DD-r²SCAN run on monoclinic ZrO₂ (P2₁/c, no. 14), N interstitial, N↑ − N↓ equivalent to 1 μB at q = +2 and 0 μB at q = +1 (remark: such values missed their lab check) finished: emission width at 0 K (electron capture at charge +2) = 0.47 eV
r2SCAN run on m-HfO₂, vacant O site adjacent to W substituting for Hf, O site, CN = 4 (Hf), d_avg = 2.20 Å, M = 1 μB (q = +1), 2 μB (q = 0) (remark: such values missed their lab check) finished: emission width at 0 K (electron capture at charge +1) = 0.47 eV
r2SCAN run on 4H-SiC, vacant Si site adjacent to C on the Si site, Si(h) and Si(k) sites, total magnetization 3 μ_B (q = -1) and 2 μ_B (q = -2) (remark: the spin is unsure; such values missed their lab check) finished: emission width at 0 K (hole capture at charge -2) = 0.35 eV
HSE06 run on diamond (C), substitutional Re, N↑ − N↓ equivalent to 1 μB at q = 0 and 0 μB at q = -1 (remark: such values missed their lab check) finished: emission width at 0 K (electron capture at charge 0) = 0.13 eV, emission width at 0 K (hole capture at charge -1) = 0.12 eV